- adsorbate-free Si(001)-(2×1), reaction Ge2H6(g) → Ge2H5* + H* (dissociative adsorption) at neighbouring atoms of two dimers in one row (bare Ge and bare Ge), lateral cell area of 2.36 nm²: transition-state theory on HSE06-D3(BJ)//r²SCAN+rVV10 (remark: r2SCAN+rVV10 missed its lab check on barriers) log₁₀ of the first-order rate constant for reaction from the adsorbed state, in s⁻¹, at 800 °C 10.0, log₁₀ of the first-order rate constant for reaction from the adsorbed state, in s⁻¹, at 1000 °C 10.3
- 2×1-reconstructed Si(001), otherwise H-terminated, reaction SiH3* → SiH* + H2(g) (elimination from an adsorbed fragment; the group's H leaves with one of its own H atoms) at the two atoms of one dimer (Si-SiH3 and Si-H), lateral cell area of 2.36 nm²: transition-state theory on RPBE//r²SCAN+rVV10 (remark: not checked against measurements) log10 of the rate constant in s⁻¹ at 400 °C -1.5, log10 of the rate constant in s⁻¹ at 600 °C 1.9, log10 of the rate constant in s⁻¹ at 800 °C 4.0, log10 of the rate constant in s⁻¹ at 1000 °C 5.5
- bare α-quartz SiO2(0001), closed by siloxane bridges, reaction HfCl4 → HfCl3* + Cl* (dissociative adsorption), lateral cell area of 1.44 nm²: transition-state theory on r²SCAN+rVV10 (remark: this method missed its lab check on barriers; a lower path may exist; may be largely strain; the saddle may be that of another motion) log₁₀ of the first-order rate constant for reaction from the adsorbed state, in s⁻¹, at 300 °C -23.5, log₁₀ of the first-order rate constant for reaction from the adsorbed state, in s⁻¹, at 400 °C -18.2